Simulation summary

We ran r2SCAN meta-GGA on iron replacing manganese in Al₂MnO₄ spinel in Fd3̄m, #227 (1 in every 8 substituted) and found that its substitution energy is 1.76 eV.

When aluminum replacing zinc in N₂Sr₂Zn in I4/mmm, #139 (1 in every 5 substituted) is calculated with MACE-MPA-0 (machine-learned potential), the substitution energy is -0.71 eV.

When cadmium replacing lithium (11-fold site) in Li₂Si in R3̄m, #166 (1 in every 16 substituted) is calculated with DFT (PBEsol), the substitution energy is 0.25 eV.

When Br substituting for Se (next to 3 Mo) in MoVS2Se2 in P3m1 (1 in 8) is calculated with SevenNet-l3i5 (machine-learned potential) (remark: doubtful: it includes the strain energy of another functional's geometry), the substitution energy is 0.72 eV.

When gold replacing lead in rock-salt PbSe (1 in every 16 substituted) is calculated with PET-OMat-S (machine-learned potential), the substitution energy is 1.98 eV.

When lead replacing aluminum in AlGaO₃ in R3̄, #148 (1 in every 8 substituted) is calculated with DFT (PBE), the substitution energy is 7.68 eV.

When iron replacing silicon (site 1 of 2) in HfO₄Si in P2₁, #4 (1 in every 4 substituted) is calculated with r2SCAN meta-GGA (remark: doubtful: it includes the strain energy of another functional's geometry), the substitution energy is 6.00 eV.

When a substitutional lithium atom in Cu in Fm3̄m, #225 (1 in every 27 substituted) is calculated with rVV10 (remark: doubtful: it includes the strain energy of another functional's geometry), the substitution energy is -0.23 eV.

We ran r2SCAN meta-GGA on silicon replacing arsenic in AsP₃Th₄ in Im3̄m, #229 (1 in every 4 substituted) and found that its substitution energy is 1.82 eV.

When bromine replacing sulfur (site 2 of 3) in HfS₃SeSn in P3m1, #156 (1 in every 12 substituted) is calculated with PET-OMat-S+D3(BJ) (machine-learned potential), the substitution energy is 0.17 eV.

We ran r2SCAN meta-GGA on oxygen replacing nitrogen (site 2 of 4) in Hf₃N₈Nb₅ in Pmm2, #25 (1 in every 16 substituted) (remark: doubtful: it includes the strain energy of another functional's geometry) and found that its substitution energy is -1.30 eV.

We ran DFT (PBEsol) on aluminum replacing carbon in CO₄Si in P2₁, #4 (1 in every 4 substituted) and found that its substitution energy is -4.22 eV.

We ran DFT (PBEsol) on lutetium replacing barium (site 1 of 3) in Ba₃CdF₈ in Pm, #6 (1 in every 6 substituted) (remark: doubtful) and found that its substitution energy is 0.17 eV.

We ran PW91 on phosphorus replacing tellurium in Cd₂STe in P4̄m2, #115 (1 in every 8 substituted) (remark: doubtful: it includes the strain energy of another functional's geometry) and found that its substitution energy is 1.44 eV.

When Mn substituting for Cr (6-fold site) in Cr2F5 in C2/c (1 in 8) is calculated with DFT-LDA, the substitution energy is 0.03 eV.

When Sn substituting for Si (site 1 of 2) in GeSi3O8 in C2 (1 in 6) is calculated with DFT (PBEsol), the substitution energy is 4.78 eV.

We ran DFT (PBE) on zinc replacing aluminum in Al₄As₃P in P4̄3m, #215 (1 in every 16 substituted) (remark: doubtful) and found that its substitution energy is 1.24 eV.

We ran SevenNet-l3i5 (machine-learned potential) on chlorine replacing oxygen (site 4 of 4) in HNa₂O₄P in P2₁, #4 (1 in every 16 substituted) and found that its substitution energy is 2.99 eV.

We ran PET-OMAD-S (machine-learned potential) on sulfur replacing phosphorus (site 2 of 4) in Al₄AsGaP₄ in Cm, #8 (1 in every 12 substituted) and found that its substitution energy is -0.66 eV.

We ran MACE-MPA-0 (machine-learned potential) on silicon replacing indium in Al₂GaInO₆ in R3, #146 (1 in every 4 substituted) and found that its substitution energy is -1.43 eV.

We ran SevenNet-l3i5 (machine-learned potential) on a substitutional fluorine atom in a sheet of C (at an equibiaxial in-plane strain of +3.2%, 1 of every 32 replaced) and found that its substitution energy is 4.03 eV.

When bromine replacing selenium in NbSe₂Te₂W in P6̄m2, #187 (1 in every 8 substituted) is calculated with DFT-LDA (remark: doubtful: it includes the strain energy of another functional's geometry), the substitution energy is 0.50 eV.

We ran r2SCAN meta-GGA on phosphorus replacing tellurium in a sheet of Hf₃S₂Se₂Te₂ (1 in every 6 substituted) and found that its substitution energy is 0.77 eV.

We ran PET-OMAD-S (machine-learned potential) on Ga substituting for Ge (site 3 of 3) in Ge3Si5 in R3m (1 in 12) and found that its substitution energy is 0.20 eV.